First-principles data

formula; symmetry; functional; mean density of states in a window of roughly ±0.2 eV centred on EF [states/eV per atom]; VRH shear modulus G [GPa]; Hill-averaged Young's modulus [GPa]; C11 [GPa]; C12 [GPa]; C13 [GPa]
LaIrSiO; #129; PBEsol; 0.189; 76.32; 198.9; 242.1; 121.5; 112.8